First-principles data

## La<sub>2</sub>Ir<sub>3</sub>Ge (space group R-3m)
r²SCAN results
volume: 19 Å³/atom

## NaCaYCl<sub>6</sub> (space group R3)
r²SCAN+rVV10 results
formation energy: -2.6 eV/atom

## Li4TaN3 (space group Ibca), interstitial H
r²SCAN, against HSE06's band edges results
defect's deepest level, from the nearer band edge: 1.43 eV
defect's donor level, below the conduction-band bottom: 1.43 eV
defect's acceptor level, above the valence-band top: 2.37 eV

## Dy<sub>2</sub>GeI<sub>2</sub> (space group R-3m)
optB86b-vdW results
volume: 32 Å³/atom